Calculated properties

compound	case	functional	remark	photon energy at which the O K-edge absorption cross section first reaches 0.25 Mb [eV]	normalized first moment of the O K-edge XAS spectrum over 528–548 eV [eV]	O K-edge absorption peak energy (single peak) [eV]
amorphous-phase InGaZnO4	mean spectrum of 8 random O atoms, quenched structure 7, no defects, broadening of 1 eV, energy axis shifted so the ZnO peak matches experiment	LAK with a full core hole on r2SCAN geometries	such values missed their lab check; a learned potential made the glass	532.10	538.65	535.4